DFT results

According to TASK, orthorhombic YHfF₇ (No. 63) has a calculated excess of the least direct gap over the band gap in TASK of 0.00 eV.

At the TASK level, hexagonal BaLa₂O₄ (No. 194) shows a calculated excess of the least direct gap over the band gap in TASK of 0.07 eV.

At the TASK level, rhombohedral LiNbN₂ (No. 166) shows a calculated excess of the least direct gap over the band gap in TASK of 0.40 eV.

At the TASK level, monoclinic SrTaF₇ (No. 11) shows a calculated excess of the least direct gap over the band gap in TASK of 0.07 eV.

At the TASK level, monoclinic KLaSiS₄ (No. 4) shows a calculated excess of the least direct gap over the band gap in TASK of 0.06 eV.

At the TASK level, orthorhombic SrTe₂O₇ (No. 74) shows a calculated excess of the least direct gap over the band gap in TASK of 0.10 eV.

According to TASK, rhombohedral BeCN₂ (No. 160) has a calculated excess of the least direct gap over the band gap in TASK of 1.76 eV.

According to TASK, LiGa2BrCl6 (C2) has a calculated excess of the least direct gap over the band gap in TASK of 0.14 eV.